{"formula": "hydroxylated m-HfO2(001) with 7.6 bridging OH/nm²", "case": "band of the antisymmetric Si-C stretch of CH3 bonded to Si (mixed with the rock of CH3 bonded to Si; 2 modes per cell) at the reacting site after the step O-H* + SiMe3(NMe2) → O-SiMe3* + HNMe2, supercell cross-section 1.1 nm²", "xc": "r²SCAN+rVV10", "remark": "not checked against measurements; the product may have lower forms", "IR intensity per cell with the field normal to the surface [km/mol]": 0.4}
{"formula": "β-Si3N4(0001) with 6.0 NH2 and 6.0 NH per nm²", "case": "band of the skeletal bend at CH bonded to two C and Ru (mixed with the antisymmetric Ru-C stretch of CH bonded to two C and Ru; the higher in wavenumber of 2 such; one mode per cell) at the reacting site after the step Ru(chd)(CO)3 → Ru(chd)(CO)2* + CO (chd = 1,3-cyclohexadiene), 1.5 nm² cell", "xc": "rev-vdW-DF2", "remark": "not checked against measurements; the product may have lower forms", "IR intensity per cell with the field normal to the surface [km/mol]": 0.6}
{"formula": "α-cristobalite SiO2(101) with 4.9 single silanols per nm²", "case": "band of the O-H stretch of weakly hydrogen-bonded OH bonded to Si (2 modes per cell) at the reacting site after the step O-H* + HfCl4 → O-HfCl3* + HCl, 1.6 nm² cell", "xc": "PBEsol", "remark": "not checked against measurements; the product may have lower forms; rough, from few k-points", "IR intensity per cell summed over both in-plane directions [km/mol]": 640}
{"formula": "H-covered 3C-SiC(001)-2×1", "case": "band of the bend of SiH bonded to two C and Si (the higher in wavenumber of 2 such; 3 modes per cell) at the reacting site before the step CH3(g) + H* → CH4(g) (at a surface Si atom), supercell cross-section 1.5 nm²", "xc": "r²SCAN+rVV10", "remark": "not checked against measurements; less sure, as it couples to atoms that were held", "IR intensity per cell with the field normal to the surface [km/mol]": 0.5}
{"formula": "otherwise H-covered Si(001)-2×1", "case": "band of the antisymmetric Si-H stretch of SiH2 bonded to Cl and Si (one mode per cell) at the reacting site after the step SiH2Cl2(g) → SiH2Cl* + Cl* (at the two atoms of one dimer (bare Si and bare Si)), 2.4 nm² cell", "xc": "rev-vdW-DF2", "remark": "not checked against measurements; the product may have lower forms", "IR intensity per cell with the field normal to the surface [km/mol]": 3.5}
{"formula": "hydroxyl-covered (0001) facet of hexagonal-phase La2O3 (10.0 OH/nm²)", "case": "band of the bend of OH bonded to three La (mixed with the bend of OH bonded to two La; the 3rd highest in wavenumber of 3 such; 5 modes per cell) at the reacting site before the step O-H* + MoO2Cl2 → O-MoO2Cl* + HCl, supercell cross-section 1.2 nm²", "xc": "PBEsol", "remark": "not checked against measurements; one of several forms of this termination; less sure, as it couples to atoms that were held; rough, from few k-points", "IR intensity per cell summed over both in-plane directions [km/mol]": 780}
{"formula": "Ir(111) with no preadsorbed species", "case": "band of the skeletal bend at C bonded to three Ir and O (mixed with the antisymmetric Ir-C stretch of C bonded to three Ir and O; skeletal bend at Ir bonded to C and 9 Ir; one mode per cell) at the reacting site after the step CoCp(CO)2 → Co(C5H5)(CO)* + CO*, supercell cross-section 1.0 nm²", "xc": "rev-vdW-DF2", "remark": "not checked against measurements; the product may have lower forms", "IR intensity per cell with the field normal to the surface [km/mol]": 0.1}
{"formula": "Ru(0001) with no preadsorbed species", "case": "band of the scissor of CH2 bonded to C and three Ru (one mode per cell) at the reacting site after the step ZnEt2 → ZnEt* + Et*, supercell cross-section 1.0 nm²", "xc": "rev-vdW-DF2", "remark": "not checked against measurements; the product may have lower forms", "IR intensity per cell with the field normal to the surface [km/mol]": 0.0}